(0001) face of beta-Si3N4 carrying 6.0 NH2 and 6.0 NH groups per square nanometer, etch step (*N)2(*NH)Si(CH3) + H2O(g) → (*N)2Si(CH3)(OH)···*NH2 (H2O adding across the Si-N back bond (to *NH)), periodic slab with a lateral area of 1.50 nm²; r²SCAN+rVV10; highest occupied level of the slab relative to the vacuum level before reaction: -4.31 eV; energy of the lowest unoccupied state of the initial slab, referenced to vacuum: -0.57 eV; outward dipole moment of the cell at the TS relative to the unreacted surface: -0.14 e Å
hydrogen-passivated Ge(100)-2×1 surface with one hydrogen atom on each dimer atom, etch step (*Ge)2(*GeH)GeH + HCl(g) → (*Ge)2GeHCl + *GeH2 (HCl breaking the Ge-Ge dimer bond), periodic slab with a lateral area of 1.28 nm²; r²SCAN+rVV10 (remark: its k-points omit Γ, so the gap may be too wide); highest occupied level of the slab relative to the vacuum level before reaction: -4.92 eV; energy of the lowest unoccupied state of the initial slab, referenced to vacuum: -3.54 eV
hydroxylated α-cristobalite SiO2(101) (4.9 OH/nm², single silanols), etch step (*O)3Si(CF3) + H2O(g) → (*O)2Si(CF3)(OH) + *OH (H2O breaking the Si-O back bond), periodic slab with a lateral area of 1.63 nm²; r²SCAN+rVV10; highest occupied level of the slab relative to the vacuum level before reaction: -8.40 eV; energy of the lowest unoccupied state of the initial slab, referenced to vacuum: -1.65 eV; outward dipole moment of the cell at the TS relative to the unreacted surface: 0.09 e Å
otherwise Cl-passivated Si(001)-(2 × 1) surface, reaction In(CH3)3(g) → In(CH3)2* + CH3* (dissociative adsorption) at the two atoms of one dimer (bare Si and bare Si), periodic cell with a 2.36 nm² cross section; r²SCAN+rVV10 (remark: its k-points omit Γ, so the gap may be too wide); highest occupied level of the slab relative to the vacuum level before the reaction: -6.06 eV; E_LUMO of the slab vs. vacuum (before the step): -4.90 eV
(2×1) Si0.5Ge0.5(100) with one hydrogen atom chemisorbed on each atom of the surface dimers, etch step (*Ge)(*Si)SiF2 + HF(g) → (*Ge)SiF3 + *SiH (HF breaking the Si-Si back bond; once the site has reacted with 1 HF), at the Si that starts bonded to F at 1.60, F at 1.61, Si at 2.35 and Ge at 2.39 Å, whose 2.35 Å bond breaks, 1.22 nm² cell; r²SCAN+rVV10 (remark: its k-points omit Γ, so the gap may be too wide; one random arrangement of the alloy); highest occupied level of the slab relative to the vacuum level before reaction: -5.23 eV; energy of the lowest unoccupied state of the initial slab, referenced to vacuum: -3.51 eV
(10-10) surface of AlN with one NH2 group on each outermost aluminum atom and one hydrogen atom on each outermost nitrogen atom, reaction N-AlMe2* + N → N-AlMe(CH2)* + NH (hydrogen abstraction by a radical; following N-H* + AlMe3 → N-AlMe2* + CH4; the grafted Al is bonded to one N and one NH2 of the surface), periodic cell with a 0.93 nm² cross section; r²SCAN+rVV10; ε_HOMO of the product slab relative to the vacuum level after removal of any volatile product: -5.35 eV; position of the reacted slab's lowest empty electronic state relative to E_vac after release of any product gas: -2.52 eV; outward dipole moment change Δμ per cell after the reaction step, relative to the surface before it, excluding any gas-phase product: 0.02 e Å